SOGGA run on PtKRbF6 [#149] finished: calculated lowest direct bandgap = 2.720 eV
GLLB-SC run on Be2CdS2Se [#44], +0.8% strain applied along the [100] axis finished: calculated lowest direct bandgap = 3.173 eV
HSE06 run on Ca2SrTe3 [#164] finished: calculated lowest direct bandgap = 3.376 eV
GW (G0W0 from HSE06) run on sodalite-type magnesium oxide finished: calculated lowest direct bandgap = 5.918 eV [experiment: MgO (rocksalt, Fm-3m): band gap = 7.5 eV (direct)]
BEEF-vdW run on CdMgSSe [#25], (010)-plane biaxial strain: +0.8% finished: calculated lowest direct bandgap = 1.624 eV
rev-vdW-DF2 run on TaLiNaCsS4 [#82], at a pressure of 4 GPa finished: calculated lowest direct bandgap = 2.582 eV
HSE06 run on PdCsO6Br [#149], at the lattice parameters of CsPdO6I finished: calculated lowest direct bandgap = 2.868 eV
AM05+U run on MgCd4S4Te [#119] finished: calculated lowest direct bandgap = 0.745 eV
DD-r2SCANH run on Be2FrBO3F2 [#155], (0001)-plane biaxial strain: -2% finished: calculated lowest direct bandgap = 9.800 eV
TM run on AlSc2N3 [#139], ε_biax = +2% in the (001) plane, all other strains zero finished: calculated lowest direct bandgap = 0.511 eV
MN12-SX run on Zn2TaN3 [Cmc21] finished: calculated lowest direct bandgap = 3.620 eV
LDA run on Sb2Se2Te [#166], shear strain of +1.5% between the [11-20] and [0001] directions finished: calculated lowest direct bandgap = 0.461 eV
PBEsol run on Ca2SSe [#123] finished: calculated lowest direct bandgap = 1.998 eV
DD-r2SCANH run on Al3GaInAs5 [#44], at the lattice parameters of InGaAl3P5 finished: calculated lowest direct bandgap = 2.136 eV
HSE06 run on Cs4FrHBr4 [#87] finished: calculated lowest direct bandgap = 4.100 eV
HSE06 run on Cd2ZnMg2O5 [#44] finished: calculated lowest direct bandgap = 2.218 eV
DD-RSH-CAM run on LiGaSbH [P3m1] finished: calculated lowest direct bandgap = 2.099 eV
r2SCAN+SOC run on Na2Cs4PAs [#187] finished: calculated lowest direct bandgap = 0.719 eV
r2SCAN run on InAl3Mg2O8 [#8] finished: calculated lowest direct bandgap = 4.151 eV
HSE06 run on AlGa5As2Sb4 [#156], at the lattice parameters of Ga5AlP2Sb4 finished: calculated lowest direct bandgap = 0.344 eV
Hartree-Fock run on Cs2Cd2F4BrCl [I4mm], on the lattice of Rb2Cd2F4BrCl finished: calculated lowest direct bandgap = 12.05 eV
HSE06 run on ScAl5N6 [P3m1] finished: calculated lowest direct bandgap = 4.320 eV
r2SCAN+D3(BJ)-ATM run on InCaAsO [#186] finished: calculated lowest direct bandgap = 1.336 eV
PBEsol run on Al4GeHfO10 [#38] finished: calculated lowest direct bandgap = 3.933 eV